crystal	symmetry	system	functional	result
TiTaC2	P-3m1	-	r2SCAN	mean atomic volume 10.7 Å³/atom
Ba24Zr5WO36	P-3	-	HSEsol	computed energy band gap 1.30 eV
HfTiRe	P4/nmm	(001) surface	r2SCAN	γ_surf 1.40 J/m^2
AgPb16Zr12Ti3O48	P1	-	r2SCAN	G 51 GPa; elastic modulus (E) 131 GPa